DFT results

At the BLYP level, a (1 0 0)-oriented surface of Zn2Ga2Al3 [C2/m] (film 22.8 angstroms in thickness) shows an E_vac − E_F of 3.7 eV.
At the r2SCAN+SOC level, a neutral Zr vacancy defect (6-fold site) in 312 MAX phase Zr3C2Sn (calculated in a cell of 36 atoms) shows a density of states within about 0.4 eV of the Fermi energy of 0.289 states/eV per atom.